Calculated properties

Task: estimate the PBEsol on r²SCAN+rVV10 geometries result for the 8-formula-unit SrZrO$_3$ perovskite supercell with 1 In substituted for Zr and 1 F for O (minimum-energy configuration among those sampled, fully optimized, P1 symmetry, a ≤ b ≤ c in pseudocubic notation) (remark: not checked against measurements).
Answer: ⟨Z*$_{aa}$⟩ of F -1.35 e, ⟨Z*$_{bb}$⟩ of F -1.24 e and average Born effective charge of F along the c axis -2.26 e